First-principles data

Task: estimate the PBEsol result for a substitutional Ga impurity at the Al site (Ga_Al) in tetragonal LaZnAl (P4/nmm, tetragonal) (1 in 8).
Answer: substitutional energy -0.2 eV

Q: What does LDA give for a substitutional Ti impurity at the Ge site (Ti_Ge) in wurtzite-derived magnesium germanium nitride (1 in 8) (remark: doubtful: it includes the strain energy of another functional's geometry)?
A: The substitutional energy is -2.5 eV.

Task: estimate the rVV10 result for a substitutional I impurity at the Te site (I_Te) in monoclinic TiSTe (P2/m, monoclinic) (1 in 8).
Answer: substitutional energy -0.7 eV

Task: estimate the HSE06 result for a substitutional Au impurity at the Si site (Au_Si) in β1-trinickel silicide (1 in 8).
Answer: substitutional energy 3.5 eV

Q: What does PET-OMat-S (machine-learned potential) give for a substitutional I impurity at the Te site (I_Te) (site 1 of 3) in trigonal ordered MoVS2.5Te1.5 (P3m1, trigonal) (1 in 9) (remark: doubtful: it includes the strain energy of another functional's geometry)?
A: The substitutional energy is 0.7 eV.

Task: estimate the r2SCAN result for Pt substituting for Ru in filled skutterudite LaRu4As12 (Im-3) (1 in 8).
Answer: substitutional energy -1.1 eV

Q: What does r²SCAN+rVV10 give for a substitutional Cu impurity at the Pt site (Cu_Pt) in tetragonal BaPtGe3 (I4mm, tetragonal) (1 in 5)?
A: The substitutional energy is 1.5 eV.

Q: What does PBEsol give for a substitutional Mo impurity at the Ta site (Mo_Ta) in gamma′-TaCo3 (1 in 8)?
A: The substitutional energy is 0.8 eV.

Task: estimate the vdW-DF2 result for a substitutional C impurity at the As site (C_As) (next to 2 B) in orthorhombic In2GaBAs4 (Pmm2, orthorhombic) (1 in 16) (remark: doubtful: it includes the strain energy of another functional's geometry).
Answer: substitutional energy 0.6 eV

Task: estimate the r²SCAN+SOC result for a substitutional Al impurity at the In site (Al_In) in hexagonal HfAuIn (P-6m2, hexagonal) (1 in 12) (remark: doubtful: it includes the strain energy of another functional's geometry).
Answer: substitutional energy -0.7 eV

Task: estimate the PBEsol result for a substitutional Mn impurity at the Ga site (Mn_Ga) in hexagonal V2GaC (P6_3/mmc, hexagonal) (1 in 8).
Answer: substitutional energy 1.3 eV

Q: What does rev-vdW-DF2 give for a substitutional S impurity at the Se site (S_Se) in tetragonal La5CSe4 (I4, tetragonal) (1 in 12) (remark: doubtful: it includes the strain energy of another functional's geometry)?
A: The substitutional energy is -0.6 eV.

Q: What does N12 give for Cd substituting for Cu in Cu2Cr3TaS8 (P2/m) (1 in 4) (remark: not the ground state; doubtful: it includes the strain energy of another functional's geometry)?
A: The substitutional energy is -0.2 eV.

Task: estimate the MACE-MPA-0 (machine-learned potential) result for a substitutional Au impurity at the Cu site (Au_Cu) (next to 12 Cu) in tetragonal AgCu4 (I4/mmm, tetragonal) (1 in 20).
Answer: substitutional energy -0.2 eV

Task: estimate the r2SCAN result for a substitutional Co impurity at the Pd site (Co_Pd) in tetragonal Zr2Pd2InSb (I-42d, tetragonal) (1 in 8).
Answer: substitutional energy 1.2 eV

Q: What does mBEEF give for a substitutional Hg impurity at the Ag site (Hg_Ag) in chalcopyrite silver gallium selenide (1 in 10) (remark: doubtful: it includes the strain energy of another functional's geometry)?
A: The substitutional energy is 1.1 eV.

Task: estimate the SevenNet-0 (machine-learned potential) result for a substitutional Bi impurity at the Te site (Bi_Te) (next to 1 Ti and 2 Zr) in a sheet of ordered Zr0.75Ti0.25Te2 (1 in 24).
Answer: substitutional energy 1.1 eV

Task: estimate the HSE06 result for a substitutional Hf impurity at the Gd site (Hf_Gd) in trigonal MgGdAg (P31m, trigonal) (1 in 9) (remark: not the ground state; doubtful: it includes the strain energy of another functional's geometry).
Answer: substitutional energy 1.3 eV

Task: estimate the optB88-vdW result for a substitutional In impurity at the Si site (In_Si) in hexagonal LaZnSi (P6_3/mmc, hexagonal) (1 in 12) (remark: doubtful: it includes the strain energy of another functional's geometry).
Answer: substitutional energy 0.9 eV

Task: estimate the LDA result for a substitutional Sb impurity at the S site (Sb_S) (site 3 of 5) in monoclinic Hf4NbS10 (C2/m, monoclinic) (1 in 30) (remark: doubtful: it includes the strain energy of another functional's geometry).
Answer: substitutional energy 3.1 eV

Task: estimate the r²SCAN+rVV10 result for a substitutional Ir impurity at the Rh site (Ir_Rh) in tetragonal Zr2NbRh (P4/mmm, tetragonal) (1 in 8).
Answer: substitutional energy -0.2 eV

Task: estimate the r²SCAN+rVV10 result for a substitutional Pb impurity at the In site (Pb_In) (site 2 of 6) in rhombohedral ordered In0.75Al0.25P0.875Sb0.125 (R3m, rhombohedral) (1 in 18) (remark: doubtful: it includes the strain energy of another functional's geometry).
Answer: substitutional energy 1.8 eV

Task: estimate the PBEsol result for a substitutional Re impurity at the Ta site (Re_Ta) in hexagonal Ba4Ta2O9 (P6_3/m, hexagonal) (1 in 4).
Answer: substitutional energy 5.6 eV

Task: estimate the LDA result for a substitutional Cu impurity at the Ni site (Cu_Ni) (site 1 of 3) in hexagonal TaNi7 (P-6m2, hexagonal) (1 in 21) (remark: doubtful: it includes the strain energy of another functional's geometry).
Answer: substitutional energy 0.0 eV